DFT results

MoNi5 (F-43m), V substituting for Mo, 25% V; LDA; electronic density of states near the Fermi level (within about 0.4 eV): 1.004 states/eV per atom